{"formula": "WSSe", "case": "isolated sheet, bilayer, 0° twist, S atop Se", "xc": "HSE06@PBE", "remark": "doubtful", "electron affinity (EA) [eV]": 2.94}
{"formula": "Ga2SeS", "case": "sheet, two layers, turned 180°, S over a hollow", "xc": "HSE06@PBE", "remark": "doubtful", "electron affinity (EA) [eV]": 3.38}
{"formula": "gallium selenide", "case": "isolated sheet, bilayer, 180° twist, Se on top of Ga", "xc": "rVV10", "electron affinity (EA) [eV]": 4.23}
{"formula": "InSe", "case": "sheet, two layers, turned 180°, Se over Se", "xc": "optB86b-vdW", "electron affinity (EA) [eV]": 4.76}